Relaxed structures from a DFT study of these cases:
- C on N's site with added H near the interface of Si3N4 on the polar faces of GaN
- C on N's site near the interface of Si3N4 on the polar faces of GaN

They can include metastable forms and reference structures, such as a clean host or a free molecule. Learned potentials proposed many of the starting structures, and made any amorphous part.

A periodic cell (CGa75H22N145Si50), relaxed in r2SCAN:
293
Lattice="11.4786 0 0 -0.4415 11.4701 0 -0.2932 -0.2245 23.9293" pbc="T T T"
H 7.241 10.305 0.02
N 10.163 1.232 0.441
N 0.035 6.63 0.543
N 9.185 4.404 0.685
N 1.689 0.435 0.836
N 6.995 1.967 0.791
N 3.84 2.715 0.839
N 0.764 3.566 0.836
N 6.134 4.982 0.762
N 2.172 8.858 0.824
N 10.543 9.637 0.776
N 4.304 11.094 0.783
N 3.061 5.777 0.856
N 8.307 7.357 0.924
N 5.267 8.081 0.889
N 7.419 10.406 1.008
Ga 8.739 2.499 1.248
Ga 10.138 7.842 1.342
Ga 9.235 10.974 1.309
Ga 6.531 0.277 1.445
Ga 0.406 1.68 1.357
Ga 5.694 3.172 1.405
Ga 10.953 4.875 1.415
Ga 4.754 6.264 1.408
Ga 1.79 7.031 1.359
Ga 0.847 10.185 1.379
Ga 3.375 0.904 1.455
Ga 2.586 4.088 1.463
Ga 7.848 5.562 1.456
Ga 3.92 9.34 1.489
Ga 7.001 8.616 1.554
N 0.361 1.744 3.334
N 8.8 2.505 3.264
N 10.974 4.833 3.332
N 1.702 7.093 3.344
N 10.114 7.85 3.304
N 9.225 10.942 3.287
N 6.536 0.201 3.397
N 3.478 0.951 3.404
N 5.658 3.262 3.365
N 2.576 4.006 3.405
N 7.88 5.551 3.375
N 4.819 6.32 3.377
N 3.914 9.367 3.408
N 0.823 10.127 3.353
N 7.007 8.616 3.458
Ga 1.687 0.454 3.985
Ga 10.096 1.239 3.987
Ga 7.017 1.999 3.958
Ga 3.906 2.738 4.026
Ga 0.809 3.512 3.995
Ga 9.218 4.267 3.972
Ga 6.104 5.032 4.013
Ga 3.032 5.81 3.982
Ga -0.041 6.602 4.003
Ga 8.358 7.338 4.007
Ga 2.127 8.865 4.017
Ga 10.538 9.654 3.961
Ga 7.462 10.433 3.997
Ga 5.233 8.085 4.051
Ga 4.349 11.161 4.053
N 7.013 1.992 5.928
N 9.226 4.271 5.92
N 3.034 5.809 5.947
N -0.049 6.579 5.946
N 8.355 7.347 5.948
N 10.539 9.661 5.918
N 7.461 10.423 5.947
N 1.694 0.463 5.957
N 10.1 1.227 5.952
N 3.908 2.747 5.977
N 0.817 3.513 5.951
N 6.117 5.036 5.953
N 5.231 8.099 5.984
N 2.137 8.879 5.967
N 4.349 11.163 5.997
Ga 7.892 5.546 6.541
Ga 6.566 0.213 6.597
Ga 3.452 0.97 6.619
Ga 0.386 1.736 6.621
Ga 8.769 2.494 6.583
Ga 5.679 3.248 6.591
Ga 2.584 4.029 6.599
Ga 10.986 4.79 6.586
Ga 4.795 6.305 6.603
Ga 1.723 7.088 6.591
Ga 10.129 7.885 6.559
Ga 7.009 8.634 6.559
Ga 3.902 9.375 6.61
Ga 0.817 10.157 6.615
Ga 9.222 10.915 6.604
N 8.764 2.496 8.536
N 5.673 3.244 8.543
N 10.997 4.794 8.54
N 7.895 5.556 8.468
N 1.733 7.091 8.534
N 10.169 7.921 8.497
N 7.015 8.633 8.495
N 6.553 0.197 8.56
N 3.451 0.974 8.575
N 0.394 1.734 8.595
N 2.584 4.027 8.558
N 4.806 6.3 8.555
N 3.901 9.363 8.551
N 0.829 10.158 8.587
N 9.22 10.911 8.567
Ga 8.413 7.358 9.019
Ga 9.209 4.3 9.131
Ga -0.038 6.601 9.132
Ga 5.252 8.1 9.145
Ga 10.091 1.231 9.194
Ga 6.998 1.983 9.188
Ga 3.902 2.757 9.216
Ga 0.839 3.521 9.241
Ga 6.147 5.021 9.16
Ga 3.028 5.807 9.202
Ga 2.14 8.864 9.219
Ga 7.449 10.396 9.187
Ga 4.322 11.149 9.177
Ga 1.712 0.45 9.282
Ga 10.558 9.688 9.272
H 7.241 7.237 10.597
C 8.254 7.339 11.004
N 10.071 1.242 11.136
N 9.205 4.302 11.056
N 6.132 4.975 11.118
N 3.004 5.815 11.149
N -0.083 6.643 11.055
N 5.247 8.078 11.096
N 4.267 11.103 11.114
N 6.987 1.975 11.157
N 3.884 2.757 11.171
N 0.829 3.537 11.239
N 2.133 8.837 11.178
N 7.42 10.449 11.163
N 1.71 0.429 11.265
N 10.546 9.742 11.31
Ga 6.458 0.188 11.719
Ga 8.775 2.546 11.709
Ga 10.952 4.868 11.655
Ga 4.801 6.265 11.713
Ga 10.052 7.907 11.717
Ga 5.652 3.219 11.776
Ga 7.882 5.556 11.767
Ga 1.659 7.056 11.814
Ga 6.979 8.7 11.806
Ga 3.914 9.292 11.754
Ga 3.478 0.969 11.867
Ga 0.354 1.721 11.853
Ga 2.603 4.062 11.925
Ga 9.132 11.01 11.868
Ga 0.918 10.105 12.009
H 3.75 1.117 13.447
H 0.21 1.527 13.39
N 6.096 -0.009 13.552
N 8.941 2.937 13.563
N 10.779 5.19 13.591
N 5.004 6.099 13.609
N 9.969 7.8 13.616
N 8.055 5.746 13.688
N 1.385 7.122 13.739
N 6.964 8.289 13.65
N 2.947 4.269 13.801
N 4.043 8.675 13.754
N 9.02 -0.017 13.942
N 5.573 3.126 13.87
H -0.024 4.528 14.006
N 1.555 9.807 13.961
H 6.546 3.376 14.088
Si 9.143 4.554 14.11
H 4.244 9.612 14.139
Si 8.383 7.398 14.166
Si 5.473 7.603 14.219
Si -0.235 6.828 14.261
Si 4.553 4.641 14.36
H 0.443 2.651 14.456
Si 2.369 8.327 14.487
H 9.316 10.953 14.491
Si 5.592 1.322 14.583
Si 6.951 11.164 14.626
Si 8.83 1.701 14.723
N 0.548 3.39 15.156
N 7.249 1.362 15.289
Si 2.171 3.897 15.268
Si 0.887 10.588 15.256
N 1.513 0.795 15.508
N 10.663 10.631 15.683
N 3.362 2.728 15.85
N 9.204 4.305 15.773
N 4.648 0.446 15.909
N 10.094 1.822 15.918
N 5.681 7.634 15.926
N 8.463 7.848 15.868
N 6.578 10.163 15.934
N -0.396 6.782 16.015
N 4.705 4.822 16.092
Si 10.618 3.443 16.187
N 2.794 8.033 16.177
Si -0.107 0.791 16.287
Si 3.013 1.166 16.282
H 9.044 5.097 16.381
N 1.949 5.248 16.397
Si 7.03 8.577 16.448
Si 9.8 7.574 16.905
Si 4.363 7.917 16.915
N 1.282 10.02 16.899
Si 5.263 10.854 16.926
Si 4.533 3.33 16.984
H 6.419 2.05 17.068
Si 3.442 5.382 17.206
Si 0.498 5.745 17.154
Si -0.37 10.185 17.304
N 4.239 9.568 17.539
N 11.08 4.198 17.623
Si 2.502 9.159 17.609
N 5.69 2.349 17.723
H 6.809 6.034 17.843
N 2.586 1.341 17.931
N 10.298 8.904 17.948
N -0.147 0.303 18.01
N 9.396 6.422 18.095
N 4.053 6.686 18.11
N 6.851 0.11 18.178
N 3.49 3.99 18.2
N 7.082 8.757 18.16
H 2.04 0.6 18.344
N 0.604 6.739 18.591
H 8.744 2.13 18.654
Si 7.925 5.979 18.801
Si 2.666 2.72 18.939
Si 7.369 10.35 18.886
N 9.643 2.195 19.125
Si 10.063 3.876 19.058
Si 5.911 1.264 19.155
N 8.355 4.414 19.341
N 2.102 8.841 19.343
Si 10.36 0.674 19.424
Si 10.566 6.502 19.378
N 8.976 10.662 19.51
Si 6.5 8.114 19.726
Si 10.108 9.286 19.652
Si 4.274 6.265 19.831
Si 1.603 7.258 19.946
N 4.974 -0.076 19.956
N 1.293 3.017 19.968
N 3.809 2.291 20.124
N 10.928 4.968 20.082
N 5.427 4.891 20.169
N 2.562 5.849 20.278
N 7.497 6.85 20.254
N 9.899 7.761 20.323
N 4.892 7.912 20.279
N 6.637 9.744 20.323
N 6.398 2.462 20.372
Si 7.115 4.025 20.44
N 2.14 0.31 20.513
Si 1.124 4.644 20.617
N -0.031 9.88 20.607
Si 1.715 10.055 20.591
Si 3.773 0.731 20.799
Si 4.893 3.358 20.757
Si 4.779 9.727 20.809
N 10.987 0.927 21.14
Si 1.128 1.589 21.058
H -0.391 10.695 21.121
Si 8.693 7.364 21.476
H 0.164 8.225 21.525
N 0.704 7.361 21.565
N 3.136 9.869 21.683
Si 7.26 10.088 21.921
N 8.362 0.279 22.15
N 7.364 4.293 22.177
N 0.774 4.824 22.326
N 8.205 8.739 22.324
N 4.516 3.632 22.415
N 9.547 6.02 22.367
N 5.529 10.14 22.41
H 7.563 0.818 22.505
N 4.077 0.934 22.475
Si 9.803 1.254 22.501
N 1.675 2.295 22.54
N 10.121 3.029 22.52
H 5.497 6.116 22.562
Si -0.162 6.232 22.651
Si 8.97 4.39 22.838
Si 5.787 4.718 22.943
Si 3.428 2.401 23.048
Si 0.381 3.347 23.045
Si 4.051 10.823 22.963
H 1.939 8.633 23.731
H 10.179 9.397 23.684
H 7.958 7.288 23.843
H 5.012 7.913 23.798

A periodic cell (CGa75H22N145Si50, charge +1, net moment 1 μB), relaxed in r2SCAN:
293
Lattice="11.4786 0 0 -0.4415 11.4701 0 -0.2932 -0.2245 23.9293" pbc="T T T"
H 7.236 10.31 0.014
N 10.166 1.231 0.439
N 0.035 6.636 0.54
N 9.181 4.409 0.684
N 6.99 1.971 0.781
N 3.84 2.723 0.838
N 0.755 3.582 0.838
N 6.13 4.988 0.755
N 3.06 5.78 0.842
N 2.176 8.862 0.801
N 10.537 9.642 0.753
N 4.301 11.097 0.781
N 8.301 7.362 0.913
N 5.263 8.084 0.878
N 1.681 0.466 1.009
N 7.418 10.408 1.001
Ga 8.725 2.514 1.253
Ga 10.127 7.838 1.336
Ga 9.227 10.976 1.311
Ga 6.544 0.281 1.448
Ga 0.323 1.763 1.396
Ga 5.705 3.188 1.408
Ga 10.941 4.897 1.419
Ga 4.753 6.267 1.407
Ga 1.788 7.026 1.357
Ga 0.826 10.109 1.381
Ga 3.468 0.937 1.49
Ga 2.584 4.101 1.467
Ga 7.843 5.569 1.454
Ga 6.997 8.618 1.55
Ga 3.926 9.338 1.489
N 0.362 1.746 3.338
N 8.801 2.509 3.261
N 10.972 4.839 3.333
N 1.699 7.102 3.335
N 10.114 7.858 3.292
N 0.825 10.147 3.326
N 9.225 10.947 3.281
N 6.535 0.206 3.392
N 3.474 0.955 3.409
N 5.657 3.265 3.361
N 2.573 4.012 3.402
N 7.879 5.555 3.369
N 4.816 6.323 3.369
N 7.004 8.62 3.449
N 3.912 9.372 3.4
Ga 1.686 0.462 4.016
Ga 10.084 1.239 4
Ga 7.015 2.003 3.966
Ga 3.908 2.756 4.039
Ga 0.81 3.53 4.009
Ga 9.214 4.275 3.98
Ga 6.105 5.039 4.017
Ga 3.031 5.819 3.988
Ga -0.045 6.611 4.01
Ga 8.355 7.342 4.008
Ga 2.134 8.866 4.02
Ga 10.527 9.656 3.967
Ga 7.459 10.432 4.001
Ga 5.234 8.086 4.052
Ga 4.356 11.156 4.064
N 7.014 1.993 5.926
N 9.226 4.276 5.921
N 6.117 5.038 5.949
N 3.029 5.812 5.943
N -0.052 6.585 5.944
N 8.352 7.351 5.937
N 10.542 9.66 5.912
N 7.464 10.425 5.941
N 1.694 0.463 5.962
N 10.102 1.228 5.951
N 3.907 2.749 5.977
N 0.818 3.514 5.953
N 5.227 8.1 5.975
N 2.133 8.885 5.958
N 4.348 11.165 5.995
Ga 6.57 0.212 6.602
Ga 3.456 0.972 6.631
Ga 0.384 1.739 6.635
Ga 8.769 2.498 6.587
Ga 5.683 3.251 6.595
Ga 2.584 4.034 6.609
Ga 10.985 4.798 6.591
Ga 7.892 5.557 6.552
Ga 4.793 6.308 6.603
Ga 1.719 7.091 6.597
Ga 10.116 7.883 6.583
Ga 7.008 8.632 6.562
Ga 3.902 9.373 6.616
Ga 0.814 10.154 6.632
Ga 9.223 10.912 6.611
N 8.768 2.492 8.533
N 5.674 3.237 8.541
N 11.004 4.797 8.539
N 7.891 5.555 8.469
N 4.803 6.294 8.546
N 1.734 7.093 8.534
N 10.141 7.915 8.506
N 6.995 8.642 8.48
N 3.9 9.36 8.55
N 6.554 0.198 8.555
N 3.452 0.973 8.578
N 0.398 1.733 8.6
N 2.588 4.028 8.563
N 0.828 10.157 8.594
N 9.225 10.908 8.566
Ga 9.214 4.301 9.114
Ga 6.146 5.02 9.146
Ga -0.046 6.615 9.14
Ga 8.35 7.37 9.118
Ga 5.256 8.09 9.146
Ga 10.094 1.225 9.198
Ga 7.001 1.978 9.188
Ga 3.906 2.756 9.219
Ga 0.842 3.522 9.245
Ga 3.031 5.811 9.21
Ga 2.143 8.863 9.228
Ga 7.449 10.39 9.188
Ga 4.327 11.144 9.175
Ga 1.716 0.448 9.293
Ga 10.554 9.671 9.286
N 9.223 4.301 11.047
C 8.371 7.397 11.027
N 10.076 1.238 11.138
N 6.156 4.962 11.107
N -0.014 6.634 11.061
N 5.238 8.059 11.086
N 4.279 11.1 11.111
N 6.997 1.958 11.158
N 3.9 2.759 11.176
N 0.841 3.533 11.244
N 3.041 5.808 11.161
N 2.151 8.839 11.186
N 7.424 10.419 11.152
N 1.734 0.441 11.28
N 10.589 9.759 11.322
Ga 10.972 4.879 11.629
Ga 7.914 5.64 11.578
Ga 6.481 0.152 11.716
Ga 8.779 2.545 11.694
Ga 4.841 6.255 11.703
Ga 10.095 7.901 11.713
Ga 7.024 8.58 11.69
Ga 3.935 9.286 11.745
Ga 5.674 3.211 11.767
Ga 1.698 7.053 11.821
Ga 9.135 10.985 11.844
Ga 3.505 0.97 11.856
Ga 0.358 1.717 11.855
Ga 2.615 4.061 11.921
Ga 0.936 10.111 12.011
H 0.202 1.537 13.394
N 6.082 -0.052 13.544
H 3.844 1.142 13.46
N 8.915 2.942 13.56
N 10.751 5.215 13.577
N 5.123 6.068 13.622
N 10.014 7.824 13.644
N 6.973 8.307 13.629
N 8.066 5.786 13.681
N 2.954 4.293 13.805
N 1.403 7.113 13.752
N 4.048 8.655 13.755
N 9.008 -0.015 13.943
N 5.568 3.119 13.862
H 7.09 5.59 13.933
H -0.059 4.539 13.996
N 1.57 9.808 13.971
H 6.547 3.312 14.099
Si 9.177 4.534 14.099
H 4.255 9.598 14.124
Si 8.426 7.535 14.164
Si 5.488 7.627 14.216
Si -0.214 6.841 14.278
H 0.432 2.665 14.44
Si 4.557 4.628 14.364
Si 5.538 1.286 14.544
Si 2.376 8.327 14.495
H 9.308 10.956 14.482
Si 6.938 11.154 14.617
Si 8.806 1.689 14.716
N 0.534 3.412 15.136
N 7.217 1.356 15.262
Si 2.166 3.903 15.265
Si 0.888 10.589 15.257
N 1.498 0.8 15.507
N 10.661 10.623 15.686
N 3.35 2.725 15.848
N 9.198 4.321 15.764
N 4.626 0.431 15.907
N 10.08 1.825 15.909
N 5.689 7.633 15.928
N 8.474 7.883 15.874
N 6.571 10.165 15.94
N -0.39 6.775 16.027
N 4.712 4.811 16.096
Si 10.611 3.441 16.182
N 2.798 8.031 16.186
Si -0.123 0.787 16.279
Si 2.999 1.162 16.283
H 9.074 5.127 16.364
N 1.953 5.242 16.405
Si 7.026 8.586 16.458
Si 9.811 7.581 16.912
Si 4.368 7.914 16.92
N 1.288 10.029 16.906
Si 5.254 10.853 16.924
Si 4.527 3.316 16.982
H 6.4 2.027 17.055
Si 3.448 5.375 17.211
Si 0.502 5.738 17.16
Si -0.364 10.188 17.307
N 11.073 4.19 17.622
Si 2.506 9.159 17.609
N 4.243 9.563 17.551
N 5.682 2.333 17.72
H 6.805 6.036 17.846
N 2.576 1.338 17.934
N -0.157 0.306 18.007
N 10.312 8.903 17.957
N 9.394 6.423 18.092
N 4.061 6.678 18.113
N 6.85 0.104 18.181
N 3.491 3.981 18.205
N 7.084 8.751 18.168
H 2.026 0.598 18.342
N 0.604 6.729 18.597
H 8.733 2.127 18.657
Si 7.923 5.98 18.801
Si 2.664 2.713 18.943
Si 7.367 10.345 18.888
N 9.631 2.191 19.131
Si 10.055 3.87 19.058
Si 5.914 1.257 19.154
N 8.351 4.414 19.34
N 2.102 8.835 19.346
Si 10.35 0.668 19.417
Si 10.564 6.495 19.377
N 8.973 10.654 19.516
Si 6.499 8.11 19.73
Si 10.109 9.281 19.656
Si 4.273 6.262 19.834
Si 1.604 7.252 19.947
N 4.973 -0.08 19.964
N 1.297 3.01 19.99
N 3.799 2.286 20.135
N 10.925 4.96 20.083
N 5.425 4.888 20.174
N 2.562 5.842 20.281
N 7.497 6.847 20.258
N 9.902 7.754 20.325
N 4.891 7.909 20.285
N 6.634 9.741 20.328
N 6.393 2.46 20.371
Si 7.11 4.024 20.437
N 2.134 0.301 20.518
Si 1.123 4.642 20.615
N -0.032 9.872 20.618
Si 1.713 10.045 20.59
Si 3.768 0.725 20.799
Si 4.89 3.354 20.753
Si 4.779 9.721 20.809
N 10.978 0.92 21.139
Si 1.118 1.576 21.057
H -0.393 10.691 21.123
Si 8.695 7.361 21.474
H 0.161 8.214 21.528
N 0.707 7.353 21.571
N 3.134 9.864 21.69
Si 7.262 10.084 21.92
N 8.357 0.279 22.156
N 7.357 4.294 22.175
N 0.778 4.81 22.328
N 8.215 8.741 22.326
N 4.509 3.629 22.413
N 9.548 6.016 22.367
N 5.531 10.134 22.415
H 7.555 0.817 22.507
N 4.061 0.925 22.482
Si 9.793 1.256 22.486
N 10.111 3.026 22.521
N 1.645 2.24 22.579
H 5.485 6.119 22.556
Si -0.161 6.225 22.648
Si 8.961 4.393 22.836
Si 5.781 4.723 22.935
Si 3.433 2.401 23.046
Si 0.362 3.341 23.043
Si 4.056 10.817 22.957
H 1.947 8.617 23.708
H 10.15 9.387 23.662
H 7.951 7.294 23.832
H 5.008 7.915 23.788

A periodic cell (CGa75H22N145Si50, charge +1, net moment 1 μB), relaxed in r2SCAN:
293
Lattice="11.4786 0 0 -0.4415 11.4701 0 -0.2932 -0.2245 23.9293" pbc="T T T"
H 7.226 10.319 0.013
N 10.156 1.234 0.439
N 0.025 6.63 0.541
N 9.183 4.401 0.68
N 1.684 0.438 0.825
N 6.988 1.968 0.78
N 3.835 2.716 0.83
N 0.756 3.564 0.834
N 6.13 4.98 0.753
N 2.167 8.864 0.812
N 10.535 9.638 0.77
N 4.3 11.094 0.777
N 8.293 7.356 0.912
N 5.259 8.086 0.868
N 3.041 5.776 1.015
N 7.411 10.412 1
Ga 8.733 2.494 1.251
Ga 10.115 7.85 1.341
Ga 9.226 10.975 1.309
Ga 6.526 0.28 1.447
Ga 0.389 1.666 1.361
Ga 5.694 3.166 1.407
Ga 10.939 4.87 1.42
Ga 4.835 6.283 1.416
Ga 1.706 7.095 1.393
Ga 0.831 10.195 1.379
Ga 3.369 0.891 1.454
Ga 2.546 3.989 1.494
Ga 7.856 5.559 1.454
Ga 7.002 8.627 1.547
Ga 3.915 9.349 1.487
N 0.355 1.74 3.332
N 8.793 2.501 3.26
N 10.966 4.83 3.332
N 1.697 7.085 3.339
N 10.105 7.847 3.296
N 0.815 10.123 3.347
N 9.218 10.938 3.284
N 6.529 0.199 3.393
N 3.469 0.949 3.398
N 5.649 3.258 3.359
N 2.567 4.008 3.406
N 7.869 5.548 3.367
N 4.796 6.313 3.356
N 6.995 8.612 3.446
N 3.904 9.365 3.399
Ga 1.679 0.449 3.996
Ga 10.088 1.234 3.994
Ga 7.013 1.994 3.965
Ga 3.907 2.726 4.038
Ga 0.787 3.504 4.011
Ga 9.206 4.262 3.979
Ga 6.102 5.021 4.014
Ga 3.019 5.805 4.013
Ga -0.066 6.597 4.014
Ga 8.347 7.336 4.009
Ga 2.121 8.874 4.027
Ga 10.528 9.651 3.971
Ga 7.455 10.43 4.002
Ga 5.225 8.093 4.051
Ga 4.344 11.161 4.058
N 7.007 1.988 5.926
N 9.219 4.269 5.917
N 6.107 5.033 5.941
N 3.021 5.804 5.949
N -0.059 6.578 5.944
N 8.344 7.344 5.937
N 10.531 9.652 5.92
N 7.455 10.417 5.944
N 1.689 0.456 5.96
N 10.094 1.221 5.952
N 3.9 2.742 5.977
N 0.811 3.508 5.953
N 5.22 8.09 5.973
N 2.128 8.874 5.964
N 4.342 11.158 5.994
Ga 7.886 5.549 6.548
Ga 6.562 0.207 6.602
Ga 3.446 0.962 6.631
Ga 0.379 1.727 6.633
Ga 8.765 2.491 6.59
Ga 5.675 3.244 6.596
Ga 2.575 4.019 6.613
Ga 10.977 4.789 6.595
Ga 4.788 6.299 6.606
Ga 1.709 7.087 6.604
Ga 10.108 7.879 6.586
Ga 7.004 8.625 6.565
Ga 3.894 9.37 6.615
Ga 0.805 10.151 6.63
Ga 9.216 10.908 6.612
N 8.764 2.491 8.536
N 5.668 3.235 8.541
N 10.995 4.792 8.54
N 7.882 5.546 8.46
N 4.793 6.285 8.543
N 1.724 7.088 8.535
N 10.134 7.906 8.508
N 6.989 8.633 8.487
N 6.549 0.195 8.559
N 3.449 0.966 8.583
N 0.393 1.726 8.602
N 2.579 4.018 8.562
N 3.891 9.36 8.551
N 0.821 10.152 8.597
N 9.219 10.904 8.571
Ga 9.203 4.303 9.131
Ga -0.055 6.606 9.147
Ga 8.349 7.345 9.119
Ga 5.239 8.082 9.13
Ga 10.088 1.223 9.2
Ga 6.999 1.978 9.192
Ga 3.901 2.752 9.219
Ga 0.831 3.517 9.249
Ga 6.146 5.017 9.155
Ga 3.018 5.801 9.203
Ga 2.134 8.858 9.229
Ga 7.445 10.39 9.183
Ga 4.326 11.141 9.182
Ga 1.71 0.443 9.296
Ga 10.547 9.662 9.288
C 8.373 7.361 11.026
N 10.073 1.234 11.141
N 9.21 4.306 11.053
N 6.142 4.964 11.103
N 3.02 5.797 11.147
N -0.022 6.631 11.064
N 5.221 8.051 11.074
N 4.287 11.097 11.129
N 6.997 1.959 11.16
N 3.897 2.755 11.178
N 0.83 3.528 11.243
N 2.147 8.836 11.187
N 7.421 10.41 11.165
N 1.736 0.438 11.292
N 10.584 9.752 11.327
Ga 10.957 4.876 11.648
Ga 7.019 8.554 11.578
Ga 6.489 0.162 11.731
Ga 8.782 2.554 11.705
Ga 7.889 5.63 11.691
Ga 4.815 6.241 11.68
Ga 10.087 7.891 11.728
Ga 3.928 9.283 11.745
Ga 3.509 0.973 11.848
Ga 5.675 3.22 11.767
Ga 1.691 7.047 11.82
Ga 9.14 10.986 11.845
Ga 0.353 1.718 11.863
Ga 2.601 4.054 11.921
Ga 0.931 10.106 12.014
H 0.202 1.535 13.401
H 3.917 1.168 13.477
N 6.126 -0.015 13.569
N 8.94 2.966 13.556
N 10.788 5.203 13.59
N 5.019 6.069 13.59
N 6.96 8.244 13.598
N 8.057 5.776 13.668
N 10.03 7.829 13.659
N 5.575 3.138 13.849
N 2.948 4.258 13.801
N 1.42 7.115 13.752
N 4.056 8.663 13.762
N 9.008 0.029 13.975
H -0.026 4.528 13.999
H 6.954 9.189 13.967
N 1.574 9.814 13.971
H 6.545 3.37 14.09
Si 9.144 4.58 14.09
H 4.269 9.598 14.147
Si 8.465 7.369 14.167
Si 5.415 7.546 14.236
Si 4.556 4.615 14.35
Si -0.198 6.829 14.275
Si 5.498 1.322 14.526
H 0.437 2.662 14.459
Si 2.374 8.333 14.496
H 9.313 11.007 14.515
Si 8.819 1.759 14.737
Si 6.957 11.288 14.688
N 0.55 3.396 15.164
N 7.216 1.439 15.305
Si 2.174 3.895 15.27
Si 0.889 10.597 15.257
N 1.511 0.805 15.509
N 10.665 10.641 15.687
N 3.374 2.722 15.849
N 9.21 4.328 15.759
N 4.631 0.427 15.906
N 10.086 1.843 15.935
N 5.69 7.646 15.922
N 8.471 7.865 15.858
N 6.591 10.162 15.909
N -0.376 6.781 16.029
N 4.714 4.818 16.083
Si 10.617 3.463 16.189
N 2.802 8.036 16.186
Si -0.112 0.805 16.285
Si 3.009 1.163 16.29
H 9.031 5.109 16.375
N 1.959 5.245 16.404
Si 7.043 8.579 16.468
Si 9.817 7.583 16.904
Si 4.368 7.92 16.926
N 1.288 10.031 16.904
Si 5.255 10.85 16.917
H 6.41 2.035 17.045
Si 4.544 3.326 16.982
Si 3.456 5.379 17.202
Si 0.51 5.745 17.163
Si -0.365 10.198 17.305
N 11.081 4.207 17.632
Si 2.505 9.165 17.61
N 4.249 9.565 17.55
N 5.695 2.337 17.717
H 6.816 6.037 17.846
N 2.581 1.346 17.936
N 10.309 8.911 17.95
N -0.146 0.314 18.012
N 9.401 6.434 18.095
N 4.071 6.68 18.11
N 6.856 0.1 18.165
N 3.506 3.991 18.202
N 7.091 8.756 18.167
H 2.017 0.615 18.341
H 8.764 2.138 18.628
N 0.614 6.738 18.602
Si 7.933 5.985 18.802
Si 2.669 2.726 18.937
Si 7.376 10.353 18.888
Si 5.923 1.261 19.143
N 9.643 2.2 19.137
Si 10.073 3.878 19.067
N 8.365 4.421 19.345
N 2.11 8.845 19.346
Si 10.362 0.678 19.424
Si 10.572 6.507 19.379
N 8.981 10.663 19.514
Si 6.505 8.116 19.733
Si 10.116 9.29 19.653
Si 4.284 6.268 19.83
Si 1.613 7.264 19.949
N 4.981 -0.072 19.953
N 1.297 3.025 19.97
N 3.802 2.299 20.132
N 10.938 4.975 20.098
N 5.436 4.896 20.177
N 2.574 5.855 20.289
N 7.504 6.854 20.257
N 9.908 7.764 20.328
N 4.897 7.914 20.282
N 6.641 9.748 20.324
N 6.397 2.465 20.367
Si 7.12 4.024 20.433
N 2.145 0.313 20.514
Si 1.14 4.652 20.618
N -0.025 9.882 20.613
Si 1.719 10.059 20.591
Si 3.779 0.736 20.793
Si 4.895 3.362 20.752
Si 4.783 9.732 20.806
N 10.991 0.931 21.141
Si 1.131 1.591 21.053
H -0.385 10.696 21.127
Si 8.698 7.37 21.474
H 0.176 8.236 21.534
N 0.714 7.368 21.578
N 3.14 9.87 21.684
Si 7.264 10.091 21.92
N 8.364 0.283 22.148
N 7.369 4.29 22.174
N 0.802 4.836 22.345
N 8.208 8.742 22.327
N 4.508 3.643 22.416
N 9.55 6.021 22.368
N 5.533 10.14 22.41
H 7.564 0.822 22.501
N 4.086 0.936 22.471
Si 9.806 1.254 22.496
N 1.676 2.298 22.539
N 10.131 3.035 22.519
H 5.499 6.118 22.564
Si -0.165 6.239 22.643
Si 8.974 4.391 22.835
Si 5.798 4.716 22.926
Si 3.427 2.396 23.035
Si 0.38 3.345 23.038
Si 4.053 10.823 22.956
H 1.924 8.639 23.719
H 10.167 9.399 23.678
H 7.947 7.29 23.83
H 5.016 7.931 23.778
